Simulation summary

With r²SCAN, we obtain for CuAu3Ge in P21/m an energy width ΔE of the hyperbolic window of 0.00 eV and a mean imaginary part of the interband dielectric function from 800 to 2500 nm of 46.
With r2SCAN+rVV10, we obtain for Au2SnTe3 in P-3m1 an energy width ΔE of the hyperbolic window of 0.00 eV and a mean imaginary part of the interband dielectric function from 800 to 2500 nm of 69.
With r²SCAN, we obtain for YSc4Pd5 in P4/mmm an energy width ΔE of the hyperbolic window of 0.00 eV and a mean imaginary part of the interband dielectric function from 800 to 2500 nm of 23.
Calculations on CaRh3ZnSi in #187 with r²SCAN yield an energy width ΔE of the hyperbolic window of 0.00 eV and a mean imaginary part of the interband dielectric function from 800 to 2500 nm of 38.
With r²SCAN, we obtain for Hf5Al in Cmmm an energy width ΔE of the hyperbolic window of 0.00 eV and a mean imaginary part of the interband dielectric function from 800 to 2500 nm of 48.
Calculations on MgSn2 in #70 with r²SCAN yield an energy width ΔE of the hyperbolic window of 0.00 eV and a mean imaginary part of the interband dielectric function from 800 to 2500 nm of 78.
Calculations on LaIrPdSn2 in #129 with r²SCAN yield an energy width ΔE of the hyperbolic window of 0.00 eV and a mean imaginary part of the interband dielectric function from 800 to 2500 nm of 23.
Calculations on Ba3YAl8 in #160 with r²SCAN yield an energy width ΔE of the hyperbolic window of 0.00 eV and a mean imaginary part of the interband dielectric function from 800 to 2500 nm of 43.
With r²SCAN, we obtain for Mg4NiGa in #140 an energy width ΔE of the hyperbolic window of 0.00 eV and a mean imaginary part of the interband dielectric function from 800 to 2500 nm of 43.
Calculations on La3Zn8In3 in Immm with r²SCAN yield an energy width ΔE of the hyperbolic window of 0.00 eV and a mean imaginary part of the interband dielectric function from 800 to 2500 nm of 49.
Calculations on LaCuAl in #189 with r²SCAN yield an energy width ΔE of the hyperbolic window of 0.00 eV and a mean imaginary part of the interband dielectric function from 800 to 2500 nm of 44.
Calculations on Ca2InGa6 in #164 with r²SCAN yield an energy width ΔE of the hyperbolic window of 0.00 eV and a mean imaginary part of the interband dielectric function from 800 to 2500 nm of 63.